Calculated properties

r²SCAN+U+rVV10 predicts that CuS₂O₇(110) surface [C2/c] has a surface energy σ of 0.2 J/m².

r²SCAN gives Zn₃B₂N₄(0001) surface [R3̄m] a surface energy σ of 0.1 J/m².

r²SCAN+rVV10 gives ZnSnP₂(0001) surface [R3̄m] a surface energy σ of 0.4 J/m².

r²SCAN gives Cu₆PtO₈(011) surface [Pmmm] a surface energy σ of 0.9 J/m².

r²SCAN gives FeWN₂(101̄4) surface [P6₃/mmc] (remark: perhaps lowered by a distortion) a surface energy σ of 2.1 J/m².

r²SCAN+rVV10 gives Cs₂Cu₃O₂Br(0001) surface [P3̄m1] (differently terminated) (remark: may be polar) a surface energy σ of 0.8 J/m².

r²SCAN+rVV10 predicts that the (41-50) surface of COS [R3m] has a surface energy σ of 0.1 J/m².

r²SCAN+rVV10 gives CuMg₃AlTe₅(201̄) surface [P2₁] a surface energy σ of 0.4 J/m².

r²SCAN gives Hf₃CoSi₃(101̄) surface [C2/m] a surface energy σ of 2.3 J/m².

r²SCAN gives CdAl₄As₄S(112̄0) surface [R3m] a surface energy σ of 0.8 J/m².

r²SCAN gives LuAlF₆(011̄2) surface [R3̄] a surface energy σ of 0.8 J/m².

GGA-PBEsol predicts that Ba₃SrSi₂(001) surface [P2₁/m] has a surface energy σ of 0.5 J/m².

r²SCAN predicts that Ag₂Al₃C(011̄2) surface [P3̄m1] has a surface energy σ of 1.0 J/m².

r²SCAN predicts that KNaLa₂V₂O₈(001) surface [P2₁/m] has a surface energy σ of 0.2 J/m².

r²SCAN gives the (0001) surface of PtMo2N3 [P-6m2] a surface energy σ of 2.7 J/m².

r²SCAN gives Co₂B(101) surface [I4/mcm] a surface energy σ of 2.8 J/m².

GGA-PBEsol gives Ca₃SiO(211) surface [Pm3̄m] a surface energy σ of 1.0 J/m².

GGA-PBEsol gives the (112) surface of TiB2 [I41/amd] a surface energy σ of 3.5 J/m².

r²SCAN predicts that CeHf₂O₆(010) surface [Pbcn] has a surface energy σ of 1.4 J/m².

r²SCAN predicts that MnAs(101̄1) surface [P6₃/mmc] has a surface energy σ of 0.9 J/m².

GGA-PBEsol gives the (10-2) surface of Zr4Ni3Ge [Pm] (no spin) a surface energy σ of 1.9 J/m².

r²SCAN+rVV10 predicts that the (100) surface of BiHf3Si3BO16 [P-4m2] has a surface energy σ of 1.2 J/m².

r²SCAN predicts that BeZnGe₂As₄(103) surface [I4̄] (remark: may be polar) has a surface energy σ of 0.9 J/m².

r²SCAN gives Zr₂Fe₂GeSi(012) surface [Pmma] a surface energy σ of 2.1 J/m².

r²SCAN gives GaAlGeO₅(015) surface [Pnma] a surface energy σ of 0.8 J/m².

r²SCAN predicts that Nb₃Te₄(101̄0) surface [P6₃/m] has a surface energy σ of 0.5 J/m².

r²SCAN gives Mg₅O₄Te(061) surface [Cmcm] a surface energy σ of 0.6 J/m².

r²SCAN predicts that Fe₃Pd₈(312̄) surface [C2/m] has a surface energy σ of 1.6 J/m².

r²SCAN predicts that LiCaB₉(112̄) surface [C2/m] has a surface energy σ of 1.9 J/m².

r²SCAN gives the (341) surface of SnSi9 [I-4] (remark: may be polar) a surface energy σ of 1.4 J/m².

r²SCAN+rVV10 predicts that RbNbSeS(0001) surface [P6₃mc] (remark: may be polar) has a surface energy σ of 0.6 J/m².

r²SCAN predicts that Sr₁₂GdBi₁₀Cu₁₂ScS₃₆(111̄) surface [Pm] (remark: perhaps lowered by a distortion) has a surface energy σ of 0.5 J/m².